Within RPBE, the (101) surface plane of YCoSn [Pnma, orthorhombic] (remark: on (101), N next to Y, H to Co and Y) is found to have a dissociation barrier of adsorbed NH₃ (RPBE) of 0.69 eV, a NH₃ dissociation TS energy (RPBE) of -0.053 eV and a RPBE dissociative adsorption energy of NH₃ (adjacent fragments) of -1.14 eV.